{"formula": "SnS2 (0001) [P-3m1]/Nb2O5 (001) [C2/c] stack", "xc": "r²SCAN+rVV10 with HSE06 band edges", "valence band lineup (film measured from the substrate) [eV]": 1.59, "conduction band lineup (film measured from the substrate) [eV]": -0.237}
{"formula": "SnPb3Ca4", "sg": "P4/mmm", "xc": "PBEsol", "V/N [Å³/atom]": 28.1}
{"formula": "Ge (110) with an Os overlayer", "xc": "r2SCAN", "interface energy per unit area [J/m^2]": 1.85}
{"formula": "Ga2HgO4", "sg": "Fd-3m", "xc": "HSE06", "electron Fermi-surface complexity factor calculated with the HSE06 hybrid functional": 1, "HSE06 conduction-band effective mass in the light-mass direction [m_e]": 0.22, "m_e* (HSE06, heaviest direction) [m_e]": 0.22, "assured n-type complexity factor calculated with the HSE06 hybrid functional": 1, "assured HSE06 electron DOS effective mass [m_e]": 0.21, "min[E_CB2(k) − E_CB1(k)] for k near the CBM (HSE06, up to 5 eV) [eV]": 3.60}
{"formula": "HfGeO4 (001) [I41/a]/CaO (100) [Fm-3m] stack", "xc": "r²SCAN+rVV10 with HSE06 band edges", "valence band lineup (film measured from the substrate) [eV]": -3.02, "conduction band lineup (film measured from the substrate) [eV]": -2.09}
{"formula": "Cu2O (110) [Pn-3m]/SrZrO3 (110) [Pm-3m] stack", "xc": "r²SCAN+rVV10 with HSE06 band edges", "valence band lineup (film measured from the substrate) [eV]": 2.11, "conduction band lineup (film measured from the substrate) [eV]": -0.785}
{"formula": "Si (110) [Fd-3m]/GaP (110) [F-43m] junction", "xc": "r²SCAN+rVV10", "work of separation [J/m^2]": 2.81, "shortest distance across the interface [Å]": 2.28, "interfacial dipole energy [eV]": 0.111}
{"formula": "NbAs2 (20-1) [C2/m]/Si3Ge (210) [P-4m2] [diamond structure (310)] contact", "xc": "r²SCAN+rVV10 with HSE06 band edges", "remark": "this method failed a lab check: a barrier's change between two metals on one substrate", "barrier height Φ_Bn [eV]": 0.317, "barrier height Φ_Bp [eV]": 0.508}